Task: estimate the harmonic transition-state theory on optB88-vdW//rev-vdW-DF2 result for the reaction Al(CH3CH(CH2)CH3)3I* → Al(CH3CH(CH2)CH3)2I* + CH3CH(CH2)CH3* on Al-terminated γ-TiAl(110) (remark: the same calculation in rev-vdW-DF2 missed its lab check on barriers).
Answer: log10 of the forward rate constant in s⁻¹ (200 °C) 7.7, log10 of the forward rate constant in s⁻¹ (300 °C) 8.6, log10 of the forward rate constant in s⁻¹ (400 °C) 9.1 and log10 of the backward rate constant in s⁻¹ (300 °C, per site at unit coverages) 7.0

Task: estimate the r²SCAN result for a Ga monovacancy in zinc-blende gallium(III) arsenide (space group F-43m) (in its lowest form at each charge).
Answer: transition level above valence band (-1/-2) 0.35 eV, pressure coefficient of the transition level's height above the valence band (-1/-2) -1 meV/GPa and pressure coefficient of the transition level's depth below the conduction band (-1/-2) 112 meV/GPa

Task: estimate the BEEF-vdW on rescaled rev-vdW-DF2 geometries result for Ga in place of one Al atom in the top plane of the Al-terminated Al3Ti(110) surface (remark: the same calculation in rev-vdW-DF2 missed its lab check on pure metals).
Answer: substitution energy (Ga taken from gaseous GaH3 minus 3/2 H2, Al returned to solid Al) -1.61 eV and segregation energy (from the like site 5.4 Å deep, negative if this site is favored) -0.34 eV

Task: estimate the LAK on r2SCAN geometries result for an O atom (neighbours Ga at 1.96 Å (which has 4 O), Zn at 2.00 Å (4 O), In at 2.23 Å (6 O); H at 1.94 Å; 1.94 Å from the defect) with the most spin in its sphere at interstitial H (charge 0; as H on metal; nearest metals Ga at 1.8 Å, Zn at 2.6 Å, Zn at 2.7 Å, Ga at 2.7 Å and In at 3.1 Å) in a-InGaZnO (In:Ga:Zn = 5:1:6) (remark: a learned potential made the glass; this form is never the stable one in HSE06).
Answer: isotropic ¹⁷O hyperfine coupling -98.0 MHz, principal ¹⁷O hyperfine value (smallest in size) -41.0 MHz, principal ¹⁷O hyperfine value (middle in size) -43.0 MHz and principal ¹⁷O hyperfine value (largest in size) -211 MHz

Task: estimate the rev-vdW-DF2 on r2SCAN+rVV10 geometries result for the reaction Si-CH3 + H2O → Si-OH + CH4 of one molecule with one Si-CH3 bond in organosilicate glass (SiCOH) with CH3/Si = 1/3 (Si30C10O55H30 model) (mean over 3 typical bonds) (remark: barely checked against measurements; the glass is a bond-switching model; probably about 0.2 eV too low, to judge by coupled cluster on molecules).
Answer: transition-state energy (relative to the free gas and the empty glass) 1.74 eV and activation barrier (from the molecule's lowest state beside the bond) 2.12 eV

Q: What does GGA-PBEsol give for the band of the rock of CH3 bonded to Si (mixed with the antisymmetric Si-C stretch of CH3 bonded to Si; the 3rd highest in wavenumber of 3 such; one mode per cell) at the reacting site after the step N-H* + SiMe2(NMe2)2 → N-SiMe2(NMe2)* + HNMe2 on β-Si3N4(0001) with surface densities of 6.0 nm⁻² for NH2 and 6.0 nm⁻² for NH (1.5 nm² cell) (remark: not checked against measurements; the product may have lower forms)?
A: The infrared intensity (per cell, field normal to the surface) is 0.0 km/mol.

Task: estimate the RPBE//r2SCAN+rVV10 result for the reaction Mo* + Hhfac(g) → Mo(hfac)* + 0.5 H2(g) at the added Mo atom (originally bonded to 4 Mo) on Mo(110) carrying one adatom (1.75 nm² cell) (remark: not checked against measurements; a state may be metastable).
Answer: reaction energy of the ligand's uptake -1.21 eV

Q: What does ωB97M-V//PBE0-D3(BJ) give for the gas-phase reaction AlH2(MeCp) → AlH + MeCpH (MeCpH: 1-methylcyclopentadiene) (remark: not checked against measurements)?
A: The reaction enthalpy at 298 K is 202.7 kJ/mol.

Q: What does rev-vdW-DF2 give for W in place of one Ru atom in the top plane of the stepped Ru(10-15) surface (remark: this method missed its lab check on pure metals)?
A: The substitution energy (W taken from solid W, Ru returned to solid Ru) is 0.01 eV and the segregation energy (from the like site 3.9 Å deep, negative if this site is favored) is 0.36 eV.

Task: estimate the r2SCAN ΔSCF result for a substitutional N impurity next to a substitutional Se impurity in diamond cubic elemental silicon (space group Fd-3m) (charge +1, atom: Se with 3 Si at 2.42 Å, part of the defect) (remark: such values missed their lab check, which had only other elements; one k-point can split like atoms by about 0.3 eV; less sure, as charge may have moved towards the hole).
Answer: core-level Se 3d binding-energy shift (relative to Se on Si's site at charge 0) 0.40 eV and final-state (screening) part of the Se 3d shift (relative to Se on Si's site at charge 0) 0.31 eV

Q: What does rev-vdW-DF2 give for adsorbed SiH3SiH2 on Si-terminated NbSi2(10-12) (remark: some starts fell apart, so it may be short-lived)?
A: The net Bader charge on the adsorbate is -0.72 e, the work function change on adsorption (one adsorbate per 1.53 nm²) is -0.29 eV and the highest harmonic wavenumber of the adsorbate is 2151 cm-1.

Q: What does HSE06 on r2SCAN+rVV10 geometries give for non-polar orthorhombic (Pbcn) Hf0.5Zr0.5O2 with Ce on 6.25% of the cation sites (clamped to the polar phase's (001) plane at 0% biaxial strain, in its own lowest orientation, one quasi-random Hf15Zr15Ce2O64 cell) (remark: not checked against measurements)?
A: The theoretical band gap (counting any defect levels) is 4.11 eV.

Q: What does ωB97M-V//ωB97X-D3(BJ) give for the electron-attachment-induced fragmentation of vapor-phase TaF3 into TaF2⁻ and neutral F (remark: not checked against measurements; a ground state's spin is unsure)?
A: The thermochemical threshold energy at 0 K is 5.19 eV.

Q: What does scalar-relativistic r2SCAN give for an isolated pair of neutral I and Cs atoms (lowest electronic state found, spin-unrestricted)?
A: The expectation value of S² (2.4 Å apart) is 0.00, the expectation value of S² (2.6 Å apart) is 0.00 and the expectation value of S² (2.8 Å apart) is 0.00.

Q: What does r²SCAN give for an interstitial Pt atom in quartz (silicon dioxide) (space group P3_221) (net spin 1 μB at charge -1 and 0 μB at charge -2, in a metastable form at charge -2) (remark: one charge is never the lowest (negative U); this method missed its lab check)?
A: The transition level above valence band (-1/-2) is 5.24 eV and the transition level below conduction band (-1/-2) is 1.36 eV.

Task: estimate the PBEsol ΔSCF on r2SCAN geometries result for a substitutional As impurity next to a substitutional N impurity in diamond (carbon) (charge 0, atom: As with 1 N at 1.70 Å and 4 C at 1.79 to 2.26 Å, part of the defect) (remark: such values missed their lab check).
Answer: core-level As 3d binding-energy shift (relative to As on C's site at charge +1) -1.57 eV

Task: estimate the r²SCAN result for a Zn atom (bonded to 4 O; 3.11 Å from the defect) at an O vacancy holding two H (charge 0; as two H on metals; the missing O was bonded to 1 In and 3 Zn; nearest metals Zn at 2.1 Å, Zn at 2.1 Å, Zn at 2.3 Å, In at 2.3 Å and Zn at 3.2 Å) in amorphous indium zinc oxide with an atomic In:Zn ratio of 1:3 (remark: such values missed their lab check; a learned potential made the glass).
Answer: quadrupole coupling C_Q of ⁶⁷Zn 39.8 MHz and field-gradient asymmetry η 0.38

Task: estimate the r²SCAN result for the nitrogen-on-oxygen substitutional defect in amorphous indium-gallium-zinc oxide (In:Ga:Zn molar ratio of 2:1:3) (at an O site originally bonded to Zn at 1.94 Å, Zn at 1.97 Å, In at 2.12 Å, In at 2.27 Å) (remark: a learned potential made the glass; not checked against measurements, and a related check on crystals missed; one site in one model).
Answer: reaction energy of filling the O vacancy (negative if favourable) (from ½N2, charge 0 when empty and -1 when filled, Fermi level at the conduction band minimum) 0.77 eV and reaction energy of filling the O vacancy (negative if favourable) (from ½N2, charge +2 when empty and -1 when filled, Fermi level at the conduction band minimum) 1.54 eV

Task: estimate the HSE result for Fe on the Hf site in monoclinic hafnium dioxide (space group P2_1/c) (charge -2, spin 2, about C1 symmetry, nucleus: O with 2 Hf at 1.96 to 2.05 Å and 1 Fe at 2.09 Å, 2.09 Å from the atom with the most spin).
Answer: isotropic ¹⁷O hyperfine coupling a -10.8 MHz, axial ¹⁷O hyperfine coupling b (A∥ = a + 2b) -1.83 MHz, quadrupole coupling eQVzz/h of ¹⁷O 0.47 MHz, field-gradient asymmetry η 0.23, net spin on the atom (in its Voronoi cell) 0.039 electrons and net s spin on the atom (in its PAW sphere) 0.005 electrons

Q: What does scalar-relativistic LDA give for an isolated Sc⁰–Sn⁰ atom pair (lowest electronic state found, spin-unrestricted) (remark: unlike r2SCAN's)?
A: The net number of unpaired spins (0.45 Å apart) is 1, the net number of unpaired spins (0.5 Å apart) is 1 and the net number of unpaired spins (0.6 Å apart) is 1.

Q: What does PBE0-D3(BJ) give for the gas-phase reaction TiI4 + SiH4 → TiHI3 + SiH3I (remark: not checked against measurements; the saddle lies below the separated products)?
A: The activation enthalpy at 298 K (one step, from separated reactants) is 90.1 kJ/mol and the activation entropy at 298 K and 1 bar (one step, from separated reactants) is -137 J/(mol K).

Q: What does PBE0-D3(BJ) give for the gas-phase reaction CdCl → Cd + Cl?
A: The Cd-Cl distance to the leaving ligand in the reactant is 2.355 Å, the total Wiberg-Mayer bond order to the leaving ligand is 0.49, the relaxed force constant of the bond that breaks is 157 N/m, the Bader charge on the leaving ligand in the reactant is -0.58 e and the electronic dissociation energy to unrelaxed fragments is 201 kJ/mol.

Q: What does RPBE give for the Σ17 [1-10](223) STGB of an fcc silver bicrystal (remark: the same calculation in r2SCAN missed its lab check; a lower structure may exist)?
A: The grain boundary energy is 0.312 J/m².

Q: What does r2SCAN-D4//ωB97X-D3(BJ) give for gaseous ZrCl2Br (name: bromodichlorozirconium) (remark: not checked against measurements)?
A: The adiabatic ionization energy is 7.71 eV and the vertical electron affinity is 1.18 eV.